With r2SCAN+rVV10 shifted to the HSE06 gap, we obtain for monoclinic Tl$_3$Bi$_2$InS$_6$ in #12 a computed onset above band gap of 0.31 eV, an onset of direct absorption at 10 per μm of 2.31 eV, a direct absorption at 589 nm of 5.3 per μm and an efficiency of an ideal solar cell 0.5 μm thick by direct absorption of 22.0 %.

With r²SCAN, we obtain for tetragonal W$_3$Mo$_4$Cr in #123 an elastic constant (C11) of 483 GPa, an elastic constant (C12) of 150 GPa, an elastic constant (C13) of 153 GPa, an elastic constant (C33) of 492 GPa, an elastic constant (C44) of 111 GPa and an elastic constant (C66) of 118 GPa.

With r²SCAN, we obtain for orthorhombic CaNiGa$_4$ in #63 a mean Bader charge (Ca) of 1.33 e, a mean Bader charge (Ni) of -0.72 e and a mean Bader charge (Ga) of -0.15 e.

With r2SCAN+rVV10, we obtain for triclinic C$_{20}$H$_{24}$CuN$_{18}$O$_8$ in #2 a gap slope with pressure of 9.1 meV/GPa, a computed gap slope with log volume of -0.17 eV, a computed least direct gap slope with log volume of -0.21 eV and a hydrostatic bulk modulus of 18.5 GPa.

With r2SCAN+U, we obtain for Co(VO)2(PO4)2 in P21/c a gap slope with pressure of -23.9 meV/GPa, a computed gap slope with log volume of 2.11 eV, a computed least direct gap slope with log volume of 2.13 eV, a log moment slope with log volume of 0.13 and a hydrostatic bulk modulus of 88.0 GPa.

With r²SCAN, we obtain for tetragonal Sr$_2$Pd$_4$Ga$_3$Al in #115 a resistivity times mean free path along worst axis of 25.1 ×10⁻¹⁶ Ω m².

With r2SCAN+rVV10, we obtain for SrBeI4 in P21/m an electrons per atom (filled shells, I 5p) of 5.4 and a band centre from the valence band top (filled shells, I 5p) of -1.55 eV.

With r2SCAN+rVV10, we obtain for C8H18Br4Si2 in P-1 a bulk over shear modulus of 2.14, a longitudinal sound speed of 2.74 km/s, a transverse sound speed of 1.47 km/s, a mean sound speed of 1.64 km/s, a Debye temperature of 213 K and a minimum lattice thermal conductivity of 0.60 W/(m K).

Calculations on tetragonal ZrTi$_2$Co$_3$ in #123 with r²SCAN yield a plasma frequency of 4.04 eV, a rms Fermi velocity of 4.07 ×10⁵ m/s, a resistivity times mean free path of 13.1 ×10⁻¹⁶ Ω m², a lowest plasma frequency of 3.12 eV, a highest plasma frequency of 4.42 eV and a resistivity times mean free path along best axis of 11.1 ×10⁻¹⁶ Ω m².

With r2SCAN+rVV10 shifted to the HSE06 gap, we obtain for qtz-C$_8$H$_4$F$_6$N$_4$Zn a refractive index at long wavelengths of 1.60, an electronic permittivity of 2.56, a refractive index at 589 nm of 1.62, a birefringence at long wavelengths of 0.007, a birefringence at 589 nm of 0.010 and a Abbe number of 37.

Calculations on trigonal Bi$_4$SiTe$_7$ in #164 with HSE yield a computed band gap of 0.92 eV.

With r²SCAN, we obtain for tetragonal La$_2$MgAg in #123 an interband ε2 (3 eV) of 8.2 and an interband ε2 (5 eV) of 4.5.